EuSF (P4/nmm): theory against experiment

Density. Calculations give 6.36 g/cm³ with r²SCAN. In the lab it is 6.669 g/cm³ (tetragonal PbFCl type, X-ray density).